Computed values

Task: estimate the r2SCAN+rVV10 with independent particles and HSE06's gap, at long wavelengths result for SrAs (space group P-62m) (gap: HSE06, wavelength: 589, thickness: 500).
Answer: long-wave refractive index by independent particles 2.73 and long-wave birefringence by independent particles 0.681

Task: estimate the r2SCAN with independent particles and r2SCAN's gap, at long wavelengths result for BaInAsO (space group Cmc2_1) (gap: own, wavelength: 589, thickness: 500).
Answer: long-wave refractive index by independent particles 2.68 and long-wave birefringence by independent particles 0.531